First-principles data

clean Rh(111), surface Rh atom (bonded to 9 Rh, and to Ta of the adsorbate; 0.1 Å below the adsorbate-free surface's top heavy atom) beside intact adsorbed TaCl5, adsorbate coverage of 1.01 per nm²; r²SCAN on r²SCAN+rVV10 geometries; net Bader charge of the rhodium atom in the ground state -0.18 e; net Bader charge of the core-ionized rhodium atom, core-hole charge included -0.26 e